HSE06 predicts that the (001) surface of AuAl8 (I4/mmm) (4.0 Å film) has an electron work function of 4.45 eV. rVV10 gives a 2D slab of Mn3Te8V (R-3m) (1-layer-thick film) an electron work function of 4.82 eV. r²SCAN+rVV10 predicts that Mo3Ta4 (100) (C2/m) (15.2 Å thick film) has an electron work function of 4.21 eV. r2SCAN predicts that AsBSi2 (110) (I-42d) (9.0 Å thick film) has an electron work function of 4.65 eV. PBEsol gives ordered Ba0.5Sr0.25Ca0.25 (110) (P4mm) (16.9 Å thick film) an electron work function of 2.57 eV. HSE06 predicts that a (110)-oriented slab of Ta2W (film thickness ~9 Å, {611}-oriented with respect to the parent cubic axes, Nb in place of the outermost W) has an electron work function of 3.44 eV. v2-sregTM gives the (10-10) surface of Ca2Pd6Sb3 (P-62m) (13.2 Å film) an electron work function of 3.96 eV. HSE06 gives the (11-20) surface of NaFeH3 (P63/mmc) (10.0 Å film) (remark: doubtful: the run may have ended in a false, metastable or unconverged electronic or spin state) an electron work function of 2.97 eV.